Computed values

FeSb in Cmcm, No. 63 by DFT (PBEsol) -> total magnetic moment per atom 0.00 μ_B/atom
PbPSe$_3$ in P2$_1$/c, No. 14 by DFT (PBEsol) (remark: doubtful: the k-points may have missed a band edge, or a crossing of bands) -> m$_e$* 0.74 m0
ordered Hf$_{0.5}$Zr$_{0.5}$Se$_2$, isolated sheet, -1.2% uniaxial strain in its plane, at right angles to a shortest lattice vector by HSEsol -> computed lowest direct band-gap energy E$_{dir}$ 0.931 eV
Ga5AlN6 in Cm, +1.5% biaxial strain in the (100) plane by RPBE -> volume 12.2 Å^3/atom
HfSn$_2$SiO$_8$ in Pmmm, No. 47, +2% biaxial strain in the (001) plane, other dimensions held by r2SCAN meta-GGA -> average distance from each atom to its closest neighbor 1.984 angstrom, shortest Hf–neighbor distance in the first coordination shell 2.044 angstrom, longest center-to-vertex distance in the Hf coordination polyhedron 2.046 angstrom
LaYAl$_2$O$_6$ in Imm2, No. 44 by DFT (PBEsol) -> unit-cell parameter a 5.284 angstrom, b-axis length 7.464 angstrom, c-axis lattice parameter 5.310 angstrom, mass per unit volume 5.990 g cm⁻³, average distance from each atom to its closest neighbor 1.979 angstrom, shortest Al–neighbor distance in the first coordination shell 1.891 angstrom
Fe$_4$CoPdNi$_2$ in Amm2, No. 38, +4.5% biaxial strain in the (001) plane, other dimensions held by DFT (PBEsol) -> total magnetic moment per atom 1.79 μ_B/atom
Ca2SnTeO6 in C2/m by DFT (PBE) -> volume 13.8 Å^3/atom